DFT results

Compound  Symmetry  Case  Functional  Largest span Ω of the ³¹P shielding tensor [ppm]
Be$_4$P$_2$S  I-4m2  element: P  an NMR calculation (GIPAW in r²SCAN-L)  25